First-principles data

At the DFT-HSE06 level, a neutral Nb-site vacancy (V_Nb) in a sheet of NbSn₂S₆ (36-atom cell, from the pure elements) (remark: doubtful: it includes the strain energy of another functional's geometry) shows a formation energy of 7.63 eV.
At the DFT-PBEsol level, a neutral Sr self-interstitial (Srᵢ) in Sr₃Pd₄Sb₄ (Immm) (33-atom cell, from the pure elements) shows a formation energy of 1.06 eV.
According to mBEEF, a neutral Al-on-As antisite defect (Al_As) (site 5 of 5) in In₄Al₂PAs₅ (P3m1) (36-atom cell, from the pure elements) (remark: doubtful: it includes the strain energy of another functional's geometry) has a formation energy of 2.82 eV.
At the MS2 level, a neutral Sr vacancy in SrPd2S4 (P21/m) (28-atom cell, from the pure elements) (remark: doubtful: it includes the strain energy of another functional's geometry) shows a formation energy of 6.24 eV.
According to PET-OMat-S (machine-learned potential), a neutral Ni-on-Ti antisite defect (Ni_Ti) in TiPdNiGa (F-43m) (32-atom cell, from the pure elements) has a formation energy of 1.40 eV.
At the MACE-MPA-0+D3(BJ) (machine-learned potential) level, a neutral B-site vacancy (V_B) (site 2 of 2) in Ga₂B₃P₅ (Imm2) (30-atom cell, from the pure elements) shows a formation energy of 1.90 eV.
According to DFT-r2SCAN, a neutral Ga-site vacancy (V_Ga) in BaZn₃Ga (I4mm) (25-atom cell, from the pure elements) has a formation energy of 0.95 eV.
At the vdW-DF2 level, a neutral In-on-Al antisite (site 1 of 2) in InAlSb2 (R3m) (32-atom cell, from the pure elements) (remark: doubtful: it includes the strain energy of another functional's geometry) shows a formation energy of 0.89 eV.
According to DFT-HSE06, a neutral Sb-site vacancy (V_Sb) (site 3 of 8) in In₇AlSb₈ (P1) (32-atom cell, from the pure elements) (remark: doubtful: it includes the strain energy of another functional's geometry) has a formation energy of 2.74 eV.
According to SevenNet-l3i5 (machine-learned potential), a neutral Ge-site vacancy (V_Ge) (site 8 of 8) in SnGe₂ (Pmm2) (24-atom cell, Sn-rich) has a formation energy of 0.97 eV.
According to vdW-DF2, a neutral Ti self-interstitial (Tiᵢ) in TiNbAlN (P-6m2) (32-atom cell, from the pure elements) (remark: doubtful: it includes the strain energy of another functional's geometry) has a formation energy of 4.28 eV.
According to DFT-PBEsol, a neutral C-on-Si antisite defect (C_Si) (next to 4 Si) in Sn₃Si₄C₃ (Cm) (30-atom cell, from the pure elements) has a formation energy of 0.10 eV.
At the MACE-MPA-0 (machine-learned potential) level, a neutral W-site vacancy (V_W) (site 1 of 4) in Ta₂W₄Mo (Cm) (28-atom cell, from the pure elements) shows a formation energy of 3.85 eV.
At the WC level, a neutral Si-site vacancy (V_Si) (site 4 of 5) in Si₅C₇ (Pm) (24-atom cell, Si-rich) (remark: doubtful: it includes the strain energy of another functional's geometry) shows a formation energy of 2.90 eV.
According to DFT (LDA), a neutral Cd-site vacancy (V_Cd) in Pb₂CdSe₂Te (P-3m1) (24-atom cell, from the pure elements) (remark: doubtful: it includes the strain energy of another functional's geometry) has a formation energy of 1.92 eV.
According to DFT-PBEsol, a neutral Pt-site vacancy (V_Pt) (site 1 of 3) in La₂Pt₄Al₃Sn (P-4m2) (30-atom cell, from the pure elements) has a formation energy of 2.08 eV.
At the DFT-HSE06 level, a neutral Se-on-Ag antisite in AgSeF5 (Cc) (28-atom cell, from the pure elements) (remark: doubtful: it includes the strain energy of another functional's geometry) shows a formation energy of 2.89 eV.
At the DFT-HSE06 level, a neutral Al-on-Ga antisite defect (Al_Ga) (site 1 of 2) in In₄Ga₂AlAs₇ (R3m) (56-atom cell, from the pure elements) (remark: doubtful: it includes the strain energy of another functional's geometry) shows a formation energy of -0.33 eV.
At the DFT (LDA) level, a neutral In-site vacancy (V_In) in PtInF₆ (P-1) (32-atom cell, from the pure elements) (remark: doubtful: it includes the strain energy of another functional's geometry) shows a formation energy of 4.29 eV.
According to DFT-r2SCAN, a neutral Si-site vacancy (V_Si) (site 3 of 4) in Si₂CGe (Pmc2₁) (32-atom cell, from the pure elements) has a formation energy of 1.17 eV.
According to DFT-HSE06, a neutral Rh-on-Te antisite defect (Rh_Te) in a sheet of GeRhTe₃ (30-atom cell, from the pure elements) (remark: doubtful: it includes the strain energy of another functional's geometry) has a formation energy of 2.90 eV.
At the DFT-r2SCAN level, a neutral Ag self-interstitial (Agᵢ) in Au₉AgIn₂ (P4/mmm) (24-atom cell, from the pure elements) shows a formation energy of 3.47 eV.
According to DFT-HSE06, a neutral As-on-Pd antisite (12-fold site) in Pd7InSb2As2 (C2/m) (48-atom cell, from the pure elements) (remark: doubtful: it includes the strain energy of another functional's geometry) has a formation energy of 1.82 eV.
According to DFT (LDA), a neutral Ge vacancy (site 5 of 8) in Sn7SiGe8 (Cm) (48-atom cell, from the pure elements) (remark: doubtful: it includes the strain energy of another functional's geometry) has a formation energy of 1.10 eV.
According to AM05, a neutral Y self-interstitial (Yᵢ) in Y₂CuSe (P2₁/m) (32-atom cell, from the pure elements) (remark: doubtful: it includes the strain energy of another functional's geometry) has a formation energy of 3.10 eV.
At the MACE-MPA-0 (machine-learned potential) level, a neutral Sr-site vacancy (V_Sr) in SrNiGe₃ (I4mm) (25-atom cell, from the pure elements) shows a formation energy of 2.68 eV.
At the DFT-PBEsol level, a neutral Cu-site vacancy (V_Cu) (site 3 of 10) in AgCu₁₉ (P-1) (40-atom cell, Ag-rich) shows a formation energy of 1.30 eV.
At the DFT (LDA) level, a neutral Mg-on-Ti antisite defect (Mg_Ti) (site 3 of 3) in MgTi₅Ni₆ (C2/m) (24-atom cell, from the pure elements) (remark: doubtful: it includes the strain energy of another functional's geometry) shows a formation energy of -0.22 eV.
According to rMS-RPBEl, a neutral Cu-site vacancy (V_Cu) (site 5 of 6) in Mg₃Cu₈Zn (Cm) (36-atom cell, from the pure elements) (remark: doubtful: it includes the strain energy of another functional's geometry) has a formation energy of 1.04 eV.
According to DFT-r2SCAN, a neutral Mn-on-Ni antisite defect (Mn_Ni) (next to 4 Fe and 8 Ni) in MnFe₂PtNi₁₂ (I4/mmm) (32-atom cell, from the pure elements) has a formation energy of 0.00 eV.
According to GAM, a neutral Rb-site vacancy (V_Rb) in Rb₂Zn₂OS₂ (C2/m) (28-atom cell, from the pure elements) (remark: doubtful: it includes the strain energy of another functional's geometry) has a formation energy of 2.75 eV.
At the PET-OMAD-S (machine-learned potential) level, a neutral Pt vacancy (site 2 of 2) in Pt4PdS8 (R-3m) (26-atom cell, from the pure elements) shows a formation energy of 1.03 eV.